diantimony tritelluride in R$\bar{3}$m | MACE-MPA-0 (machine-learned potential) (remark: doubtful: it includes the strain energy of another functional's geometry) | formation energy: -0.15 eV per atom [expt.: formation enthalpy -56.5 kJ/mol (rhombohedral, 298 K)]